DFT results

HfMoO4 in I41md by r2SCAN meta-GGA -> net magnetic moment μ 0.33 μB/atom